Calculated properties

* aqueous [Au(NO3)2]⁻, linear, singlet, ligand bound by 2 O; ligand, in any protonation state: nitrate: B3LYP-D4/C-PCM with no outer waters ZPE 82.0 kJ/mol, CN of Au 2